## CrTa6C3S6 in C2/m
r²SCAN results
highest spin moment in any atom-centred sphere: 3.05 Bohr magnetons

## La2MgGaSe5 in Cmc2_1
r²SCAN+rVV10 results
Se 4p electron count per atom (filled states): 4.7
selenium 4p band centre (filled states only, Fermi level at zero): -4.35 eV

## Y3Pd7Ge2 in I4/mmm
r²SCAN results
ε2 at 0.5 eV excluding the intraband (Drude) term: 35
ε2 at 0.75 eV excluding the intraband (Drude) term: 28
ε2 at 1 eV excluding the intraband (Drude) term: 21
ε2 at 1.25 eV excluding the intraband (Drude) term: 21
ε2 at 1.5 eV excluding the intraband (Drude) term: 23
ε2 at 2 eV excluding the intraband (Drude) term: 22

## La4B2N5 in C2/m
r²SCAN results
worst-axis resistivity scaling figure of merit ρ0 × λ: 184 ×10⁻¹⁶ Ω m²